Computed values

Task: estimate the r²SCAN result for VBiO5 (C2/c) (+1.5% biaxial strain in the (001) plane, other dimensions held).
Answer: strain energy per atom 2.590 meV/atom and mean biaxial stress (tension positive) 1.740 GPa

Q: What does PBEsol give for orthorhombic strontium zirconium trioxide (Pnma) (+2.25% shear strain between [010] and [100])?
A: The strain energy per atom is 1.953 meV/atom and the σ_shear is 2.035 GPa.